Computed values

Si0.5Ge0.5(100), with OH on each dimer's Si and H on its Ge, on alternate sides of the row versus amorphous SiO2 with 4.1 OH per nm², initial uptake of RuO4 with no inhibitor, precursor partial pressure 10 Pa; transition-state theory on optB88-vdW//r2SCAN+rVV10 (no better than guessing on published processes) (remark: r2SCAN+rVV10 missed its lab check on sticking probabilities; first steps on ideal surfaces, not a film's selectivity; one patch of a glass that a learned potential made; the limits are for a further step that takes 1 s or no time; the slab has a lower form; this approach missed its lab check on selectivity); lower limit of log10 of the uptake rate on hydroxylated SiGe over that on SiO2 (150 °C) 10.1; lower limit of log10 of the uptake rate on hydroxylated SiGe over that on SiO2 (250 °C) 9.0; lower limit of log10 of the uptake rate on hydroxylated SiGe over that on SiO2 (350 °C) 8.2; upper limit of log10 of the uptake rate on hydroxylated SiGe over that on SiO2 (150 °C) 22.2; upper limit of log10 of the uptake rate on hydroxylated SiGe over that on SiO2 (250 °C) 21.1; upper limit of log10 of the uptake rate on hydroxylated SiGe over that on SiO2 (350 °C) 20.2